Simulation summary

I4/mmm Ba2ZrO4(001) on Fdd2 Sr3P4(100) by r2SCAN+rVV10 with HSE06 band edges => valence offset (film less substrate) -2.47 eV, conduction offset (film less substrate) 0.644 eV
TiP2S6(110) on hexagonal CdSe(10-10) by r2SCAN+rVV10 with HSE06 band edges => valence offset (film less substrate) -0.611 eV, conduction offset (film less substrate) 0.258 eV